Calculated properties

- hydroxylated wurtzite ZnO(0001), with 5.6 bridging OH per nm², surface O atom (bonded to H and Zn; accepting an H bond from O; 0.6 Å above the adsorbate-free surface's top heavy atom; one of 2 alike) beside intact adsorbed H2O2, coverage 0.92 per nm²: r²SCAN ΔSCF on r²SCAN+rVV10 geometries (remark: the slab has an unscreened polarization field; at best metastable, as a reacted form is lower; a bond of the surface opens) O 1s final-state shift vs. the substrate line 1.43 eV